Computed values

Crystal	Space group	Case	Method	Remark	Result
Mn2FeGa	F-43m	-3% biaxial strain in the (001) plane	r2SCAN	doubtful	density of states within about 0.2 eV of the Fermi level 0.960 states/eV per atom; spin polarisation near the Fermi level -35.41 %; energy relative to the unstrained cell 5.419 meV/atom; mean in-plane stress, positive in tension -5.144 GPa
magnesium beryllium zinc telluride MgBeZn2Te4	R3m, No. 160	-	PBEsol	-	elastic Debye temperature 224.4 K
YCuSSe	Cmm2, No. 35	-	PBEsol	-	hole mass (harmonic mean over directions) 0.742 m_e; shear modulus (Hill average) 25.70 GPa; Young's modulus (Hill average) 69.06 GPa; Poisson's ratio (Hill average) 0.343; longitudinal speed of sound in a polycrystal 4.558 km/s
intermetallic NbAu	Pmma, No. 51	-	r²SCAN+rVV10	-	formation energy -0.15 eV/atom
intermetallic Ti2MoRu	Fm-3m, No. 225	-	WC	-	density of states within about 0.2 eV of the Fermi level 0.947 states/eV per atom; mean Fermi velocity 4.800 10⁵ m/s; shear modulus (Hill average) 74.14 GPa; Young's modulus (Hill average) 198.9 GPa; elastic constant C11 349.2 GPa; elastic constant C12 138.7 GPa
lanthanum yttrium oxide La3YO8	Cm, No. 8	in the YLu3O8 lattice	HSE06+BSE	doubtful	binding energy of the lowest direct exciton 1.382 eV; energy of the lowest bright exciton 4.209 eV; refractive index at 589 nm with excitons 2.123
ordered Mg0.75Hg0.25Se	R-3m, No. 166	-	revPBE0+SOC	-	calculated smallest direct gap 1.964 eV
SnGeSeTe	Pmn21, No. 31	-	TASK	-	mean electron effective mass 0.28 m_e
NbNiPd	I4mm	-	HSE06	-	bulk modulus 214 GPa
ordered W0.8Mo0.2N	P-6m2, No. 187	-	HSE06	-	calculated band gap 0.00 eV
FeSi-type PdAl	-	sheared by +2.25% between the [110] and [001] axes	PBEsol	-	density of states within about 0.2 eV of the Fermi level 0.264 states/eV per atom; energy relative to the unstrained cell 1.615 meV/atom; shear stress 1.624 GPa
Ba2CdB2O6	C2/m, No. 12	uniaxially strained by +3% along [010]	LDA	-	energy relative to the unstrained cell 6.194 meV/atom; uniaxial stress, positive in tension 5.087 GPa